Calculated properties

At the scalar-relativistic CCSD(T) level, an isolated pair of neutral Li and Si atoms (lowest electronic state found, head-on collision, by centre-of-mass energy) (remark: not checked against measurements) shows a minimum approach distance at an energy of 1000 eV of 0.2049 Å and a minimum approach distance at an energy of 3000 eV of 0.1073 Å.

According to r²SCAN ΔSCF on r²SCAN+rVV10 geometries, a Br atom (bonded to 2 Zn of the surface) of reacted HBr (split into Br (on Zn) and H (on O)) on bare amorphous InGaZnO4 (coverage 0.86 per nm²) (remark: not checked against measurements; one small patch, and a learned potential made the glass; other products may be lower) has a Br 3d5/2 binding energy minus that of Br bonded to H in gaseous HBr of -2.43 eV, an initial-state contribution to the Br 3d5/2 core-level shift relative to Br bonded to H in gas-phase HBr of -0.05 eV and an electronic relaxation part of the bromine 3d5/2 XPS shift, referenced to Br attached to H in HBr vapour of -2.38 eV.

According to DFT-PBEsol, the band of the bend of OH bonded to two Hf (the lower in wavenumber of 2 such; one mode per cell) at the reacting site before the step Mo(CO)6 → Mo(CO)5* + CO on hydroxylated monoclinic HfO2(-111), with 2.3 terminal OH and 2.3 bridging OH per nm² (1.3 nm² cell) (remark: such values missed their lab check in r2SCAN+rVV10) has a harmonic vibrational wavenumber ν̃ of 1022 cm^-1.

At the DFT-r2SCAN level, an O atom (bonded to 3 In and 1 Zn at 1.91 to 2.23 Å) in amorphous ternary oxide containing indium and zinc in a mole ratio of 5 to 1 (defect-free, melt-quenched sample 2) (remark: such values missed their lab check; a learned potential made the glass) shows an oxygen-17 quadrupolar coupling C_Q of -1.28 MHz and a quadrupolar asymmetry parameter η_Q of 0.35.

At the PBE0-D3(BJ)//ωB97X-D3(BJ) level, the gas-phase ion-pair dissociation e⁻ + HCO → CO⁺ + H⁻ + e⁻ (remark: not checked against measurements) shows a thermodynamic threshold (T = 0 K) of 14.26 eV.

According to harmonic transition-state theory on optB88-vdW//rev-vdW-DF2, CH3CO* dissociation into CH3* and CO* on Mo(110) (remark: the same calculation in rev-vdW-DF2 missed its lab check on barriers) has a base-10 logarithm of the forward reaction rate constant in s⁻¹ at 200 °C of -0.7, a base-10 logarithm of the forward reaction rate constant in s⁻¹ at 300 °C of 1.8, a base-10 logarithm of the forward reaction rate constant in s⁻¹ at 400 °C of 3.5 and a log10 of the reverse rate coefficient in s⁻¹ per surface site at 300 °C, for unit coverages of the reacting species of 0.8.

According to HSE06 on r²SCAN geometries, an O atom (bonded to 4 In; 3.45 Å from the defect) at an O vacancy (charge 0; the missing O was bonded to 1 In, 1 Ga and 2 Zn; nearest metals Zn at 1.5 Å, Ga at 1.7 Å, In at 1.9 Å, Zn at 2.6 Å and Zn at 3.6 Å) in non-crystalline In–Ga–Zn oxide with [In]:[Ga]:[Zn] = 2:1:2 (remark: such values missed their lab check; a learned potential made the glass) has an oxygen-17 quadrupolar coupling C_Q of -2.70 MHz.

According to RPBE, Cu/Pd(2 ML)/Ru(0001) (single adatom, pseudomorphic film) (remark: the same calculation in r2SCAN+rVV10 missed its lab check on metal adatoms; the added element's arrangement is assumed) has an E_ad, free-atom reference (negative for exothermic adsorption) of -2.366 eV.

At the rev-vdW-DF2 level, Ru_4 on low-temperature (α) cristobalite SiO2(101), 4.9 F·nm⁻² (lowest-energy structure found, unreacted with the surface) (remark: the same calculation in r2SCAN+rVV10 missed its lab check; rests on an intact structure that is metastable against reacting with the surface; a cluster reacted with the surface in this method; the flat form may be barely stable, or a saddle) shows a ΔE per atom relative to bulk metal of 3.74 eV, a binding energy per atom relative to free atoms (positive = bound) of 3.42 eV and an energy required to break up into separate 2- and 2-atom clusters on the surface of 5.16 eV.

According to transition-state theory on r²SCAN+rVV10, the reaction HfCpCl3 → Hf(C5H5)Cl2* + Cl* (HfCpCl3 = trichloro(cyclopentadienyl)hafnium) at a full inhibitor layer of butanethiol (bound by BuSH → C4H9S* + ½ H2; 6.1 per nm²), less one molecule per cell, on clean (111) facet of Cu (A = 1.48 nm², P = 10 Pa) (remark: not checked against measurements; with estimated vibrations) has a log10 of the first-order pre-exponential factor for reaction of the adsorbed species in s⁻¹ at 250 °C of 12.7 and a log10 of the forward rate constant from the adsorbed state (s⁻¹) at 250 °C of -10.9.

At the optB88-vdW//rev-vdW-DF2 level, the reaction Ta(C2H5)F4* → Ta(C2H4)F4* + H* on Al-terminated Al3Ta(110) (remark: the same calculation in rev-vdW-DF2 missed its lab check; the barrier may be too low, as DFT didn't follow the whole path) shows an E_a from the adsorbed reactant of 0.77 eV.

At the HSE06-D3//r²SCAN+rVV10 level, HCl adsorbed on GaN(0001), with H on three in four of the top Ga atoms (adsorbed as the whole molecule, 0.95 per square nanometre) (remark: not checked against measurements; the slab has an unscreened polarization field; at best metastable, as a reacted form is lower in r2SCAN+rVV10) shows an electronic adsorption energy ΔE_ads, exothermic negative of -0.18 eV.

At the DFT-PBEsol level, T′-La2PdO4 (DFT-r2SCAN optimised crystal structure) (remark: it has a gap, or nearly one, in some functional, so may be no metal) shows an areal ballistic conductance for transport normal to the (001) plane of 0.0107 ×10¹⁵ S/m², an areal ballistic conductance for transport normal to the (100) plane of 0.285 ×10¹⁵ S/m², an areal ballistic conductance for transport normal to the (110) plane of 0.294 ×10¹⁵ S/m², an areal ballistic conductance for transport normal to the (101) plane of 0.271 ×10¹⁵ S/m² and an areal ballistic conductance for transport normal to the (111) plane of 0.286 ×10¹⁵ S/m².

At the a collision-limit estimate on ωB97M(2)//PBE0-D3(BJ) with Lindemann falloff level, the gas-phase reaction MoOCl2 → MoCl2 + O (remark: not checked against measurements) shows a common logarithm of an upper bound to k in s⁻¹ at 300 °C, N2 bath gas at 100 Pa of -46.6.

At the transition-state theory on rev-vdW-DF2//r²SCAN+rVV10 level, tricarbonyl(trimethylenemethane)ruthenium adsorbed on a full inhibitor layer of trichloro(propyl)silane (bound by Si(nPr)Cl3 + H* → SiC3H7Cl2* + HCl; 2.6 per nm²), less one molecule per cell, on non-crystalline Si3N4 with 4.3 surface NH2 and 4.3 surface NH per square nanometer (A = 1.16 nm², P = 10 Pa) (remark: not checked against measurements; one patch of a glass that a learned potential made; the slab has a lower form; with estimated vibrations) shows a log10(equilibrium coverage) of the molecularly adsorbed species at 250 °C, as a fraction of sites and with reactions neglected of -10.3.

According to DFT-HSE06, an O atom (bonded to 3 Hf at 2.01 to 2.16 Å; 4.6 Å into the amorphous HfO2 from the SiO2/HfO2 interface nearest the channel's upper face) in a stack of aluminum-doped HfO2/SiO2 on (001) silicon (remark: one small model of the interface) has an IAO atomic charge of oxygen in the electronic ground state of -0.76 e.

According to PBEsol + a wind-force scattering model, the jump of one host Al atom into a neighboring Al vacancy in Al5Mo in R-3c (2.83 Å jump with fractional vector -0.33, -0.67, 0, from the 12c Al site to an equivalent one) (remark: the same calculation in r2SCAN missed its lab check; its sign is often wrong in transition metals) has a K (= Z*_w·ρ, j ∥ jump direction, negative along the electron flow) of -55 micro-ohm cm.

According to r²SCAN+rVV10, a C atom (in C2H5S; bonded to 3 H and C) of the adsorbed product of the step OH* + EtSH → SEt* + H2O on hydroxylated α-Al2O3(0001) surface with 15.3 bridging OH groups per nm² (coverage 0.73 × 10¹⁴ cm⁻²) (remark: the product may have lower forms) has a minimum C–H bond length of 1.09 Å, a C-H bond length (max) of 1.10 Å, an interatomic distance between bonded C atoms of 1.52 Å and a z coordinate relative to the highest non-hydrogen atom of the slab without adsorbate of 3.2 Å.

According to PBEsol ΔSCF on r²SCAN geometries, sodium substituting for copper in cuprous oxide in Pn-3m, no. 224 (charge 0, atom: O with 3 Cu at 1.81 Å and 1 Na at 2.10 Å, 2.1 Å from the defect) (remark: such values missed their lab check) has an O 1s core-level shift (CLS) referenced to the ideal bulk crystal of -0.83 eV.

At the a mean-field microkinetic model on optB88-vdW//rev-vdW-DF2 (worse than guessing on published processes) level, thermal ALD of RuSi on Ru/Si-terminated CsCl-type RuSi(110) from Ru(Me-amd)2(CO)2, then SiH2I2 (doses: 10 Pa for 2 s then 100 Pa for 10 s, with 5 s purges, Me-amd: N,N'-dimethylacetamidinate) (remark: this model missed its lab check; growth from the precursor alone may be false; the model has no sink for the precursor's carbon, so any that stays limits growth; some by-products' volatility is assumed; saturation is unsure, as dense layers rebuild the surface; no growth of RuSi, with solid Si3N4 favoured; that may be false, as this functional puts deposition too far uphill; not yet steady) shows a net areal density of Ru atoms added per cycle at 100 °C of 0.00 atoms/nm², a net areal density of Si atoms added per cycle at 100 °C of 0.00 atoms/nm², a net areal density of Ru atoms added per cycle at 200 °C of 0.0070 atoms/nm² and a net areal density of Si atoms added per cycle at 200 °C of 0.011 atoms/nm².

According to ωB97M-V//ωB97X-D3(BJ), gaseous Co(SiCl3) (name: (trichlorosilyl)cobalt) has a Co 3d contribution to the orbital from which the electron is removed in vertical ionisation of 98 % and a r.m.s. radius of the orbital that loses an electron on vertical ionisation of 0.8 Å.

At the r²SCAN+rVV10 level, Pca2₁ Hf0.5Zr0.5O2 with 6.25% Ge on the cation sites (-3% biaxially strained (001) film, disorder represented by a single Hf15Zr15Ge2O64 SQS, concerted polarization flip along the tetragonal pathway) (remark: not checked against measurements) shows a ΔE_sw (switching barrier) of 73.5 meV per formula unit, an energy offset of the reversed-polarization state from the starting state, without dopant migration of 12.0 meV per formula unit and a P_s along c (ΔP/2) of 57.4 μC/cm².

At the ωB97M-V//PBE0-D3(BJ) level, the gas-phase reaction Ru(MeCp)(dmpd) → Ru(dmpd) + MeCp (dmpd: 2,4-dimethylpentadienyl) (remark: not checked against measurements; unsure, as CCSD(T) disagrees) shows a bond dissociation enthalpy at 298 K of 523.1 kJ/mol, a ΔG_rxn at 298 K and 1 bar of 455 kJ/mol, a ΔG_rxn at 500 K and 1 bar of 408 kJ/mol and a ΔG_rxn at 700 K and 1 bar of 361 kJ/mol.

According to B2GP-PLYP-D3(BJ)//ωB97X-D3(BJ), the polar dissociation of an isolated CuCl(NH2) molecule to CuCl⁺ and NH2⁻ by electron impact (remark: not checked against measurements; the double hybrid and the other functionals disagree) has a thermodynamic threshold (T = 0 K) of 10.98 eV.